crystal & system & functional & remark & average nearest-neighbor distance [Å] & height difference Δz between the highest and lowest atoms [Å] & nearest-neighbour separation between a substitutional atom and the host film [Å] \\
\hline
CoV & (110)-oriented film, approximately 10 Å thick, with Fe on the outermost Co sites & DFT-PBEsol & doubtful & 2.397 & 8.182 & 2.274 \\